| Formula | Symmetry | Case | Method | Remark | Result | lab value |
|---|---|---|---|---|---|---|
| TaMoCN | P3m1 | Sb substituting for Ta (site 3 of 3), 11.1% Sb | r²SCAN | - | density of electronic states g(E) within roughly 0.4 eV on either side of the Fermi level 0.336 states/eV per atom | - |
| MoSTe | P63mc | atomically thin sheet, 1L | HSE06@PBE | doubtful | IP 4.64 eV | - |
| m-hafnium oxide(001) slab | - | 10.6 Å thick film | HSE06@PBE | - | E_vac − E_CBM 2.35 eV | HfO2 (phase not stated): electron affinity 2.5 eV |
| Al7P2As5 | R3m | S atom occupying an As lattice site (site 4 of 5), 1 of 15 replaced | r2SCAN+rVV10 | doubtful: it includes the strain energy of another functional's geometry | ΔE_sub 0.29 eV | - |